Simulation summary

a-SiO₂ slab with 4.1 surface OH per nm², methoxo(methyl)bis(methylcyclopentadienyl)hafnium adsorbed on a full inhibitor layer of butylphosphonic acid (bound by BuPO3H2 + OH* → PC4H10O3* + H2O; 3.4 per nm²), surface cell area 1.45 nm² | transition-state theory on r²SCAN+rVV10 (remark: not checked against measurements; one patch of a glass that a learned potential made; the slab has a lower form; with estimated vibrations) | Arrhenius activation energy for molecular desorption (250 °C) 0.78 eV | log10 A (s⁻¹), molecular desorption, 250 °C 18.8 | log10[k_des,mol (s⁻¹)] at 150 °C 9.4 | log10[k_des,mol (s⁻¹)] at 250 °C 11.2 | log10[k_des,mol (s⁻¹)] at 350 °C 12.4
a-HfO₂ slab with 6.7 surface OH per nm², dimethylbis(methylcyclopentadienyl)hafnium adsorbed on a full inhibitor layer of acetic acid (bound by AcOH + OH* → C2H3O2* + H2O; 6.7 per nm²), surface cell area 1.19 nm² | transition-state theory on HSE06-D3(BJ)//r²SCAN+rVV10 (remark: not checked against measurements; one patch of a glass that a learned potential made; with estimated vibrations) | Arrhenius activation energy for molecular desorption (250 °C) 0.75 eV | log10[k_des,mol (s⁻¹)] at 150 °C 9.4 | log10[k_des,mol (s⁻¹)] at 250 °C 11.1 | log10[k_des,mol (s⁻¹)] at 350 °C 12.3
a-Si₃N₄ with 4.3 NH₂/nm² and 4.3 NH/nm², Mo(CO)6 adsorbed on a full inhibitor layer of 2,2,6,6-tetramethyl-3,5-heptanedione (enol) (bound by Hthd + NH2* → C11H19O2* + NH3; 1.7 per nm²), less one molecule per cell,, surface cell area 1.16 nm² | transition-state theory on optB88-vdW//r²SCAN+rVV10 (remark: not checked against measurements; one patch of a glass that a learned potential made; the reference layer relaxed to a lower form; the slab has a lower form; with estimated vibrations) | Arrhenius activation energy for molecular desorption (250 °C) 0.73 eV | log10[k_des,mol (s⁻¹)] at 150 °C 7.7 | log10[k_des,mol (s⁻¹)] at 250 °C 9.4 | log10[k_des,mol (s⁻¹)] at 350 °C 10.5
a-Al₂O₃ slab with 7.2 surface OH per nm², tetrakis(tert-butoxo)hafnium adsorbed, surface cell area 2.22 nm² | transition-state theory on ωB97M-V//r²SCAN+rVV10 (remark: not checked against measurements; includes a surface proton's move; one patch of a glass that a learned potential made; the slab has a lower form) | Arrhenius activation energy for molecular desorption (250 °C) 2.29 eV | log10[k_des,mol (s⁻¹)] at 150 °C -2.3 | log10[k_des,mol (s⁻¹)] at 250 °C 2.9 | log10[k_des,mol (s⁻¹)] at 350 °C 6.4 | log10[k_des,mol (s⁻¹)] at 450 °C 8.9
bare W(110) slab, hexamethyldisilazane adsorbed, surface cell area 1.13 nm² | transition-state theory on optB88-vdW//r²SCAN+rVV10 (remark: not checked against measurements) | Arrhenius activation energy for molecular desorption (250 °C) 0.75 eV | log10[k_des,mol (s⁻¹)] at 150 °C 10.6 | log10[k_des,mol (s⁻¹)] at 250 °C 12.3
bare Ru(0001) slab, H2O adsorbed on a full inhibitor layer of aniline (bound by aniline → C6H6N* + ½ H2; 1.9 per nm²), surface cell area 1.57 nm² | transition-state theory on optB88-vdW//r²SCAN+rVV10 (remark: r2SCAN+rVV10 missed its lab check on layers' densities and losses) | Arrhenius activation energy for molecular desorption (250 °C) 0.74 eV | log10[k_des,mol (s⁻¹)] at 150 °C 7.9 | log10[k_des,mol (s⁻¹)] at 250 °C 9.6 | log10[k_des,mol (s⁻¹)] at 350 °C 10.8 | log10[k_des,mol (s⁻¹)] at 450 °C 11.6
clean TiN(100), RuO4 adsorbed on a full inhibitor layer of ethanethiol (bound by EtSH → C2H5S* + ½ H2; 5.0 per nm²), surface cell area 1.78 nm² | transition-state theory on optB88-vdW//r²SCAN+rVV10 (remark: not checked against measurements; the adsorbed precursor is ionized, so this holds only at about one per cell; with estimated vibrations) | Arrhenius activation energy for molecular desorption (250 °C) 0.62 eV | log10[k_des,mol (s⁻¹)] at 150 °C 8.0 | log10[k_des,mol (s⁻¹)] at 250 °C 9.4 | log10[k_des,mol (s⁻¹)] at 350 °C 10.4
bare Mo(110) slab, tetrakis(dimethylamido)hafnium adsorbed on a full inhibitor layer of (dimethylamino)trimethylsilane (bound by SiMe3(NMe2) → SiC5H14N* + ½ H2; 2.0 per nm²), less one molecule per cell,, surface cell area 1.54 nm² | transition-state theory on rev-vdW-DF2//r²SCAN+rVV10 (remark: not checked against measurements; with estimated vibrations) | Arrhenius activation energy for molecular desorption (250 °C) 2.12 eV | log10[k_des,mol (s⁻¹)] at 150 °C -2.2 | log10[k_des,mol (s⁻¹)] at 250 °C 2.6 | log10[k_des,mol (s⁻¹)] at 350 °C 5.9